- Cs3RbTe2 in P-4m2: r2SCAN+rVV10 nearest neighbours (Cs–Te) 3.77 Å, nearest neighbours (Rb–Te) 3.77 Å
- zirconium cobalt boride (ZrCo₂B₂) in #139: r2SCAN colour CIELAB (L*) 80, colour CIELAB (a*) 0.00, colour CIELAB (b*) 10, colour CIELAB (C*) 10
- lanthanum mercury carbide (La₂HgC₂) in #15: r2SCAN states at the Fermi level per eV per atom of its element (La 5d) 0.46, states at the Fermi level per eV per atom of its element (La 4f) 0.071, states at the Fermi level per eV per atom of its element (Hg 5d) 0.010, states at the Fermi level per eV per atom of its element (C 2p) 0.16
- Mg5In12Sn2 in C2/m: r2SCAN nearest neighbours (Mg–In) 2.95 Å, nearest neighbours (In–Sn) 3.16 Å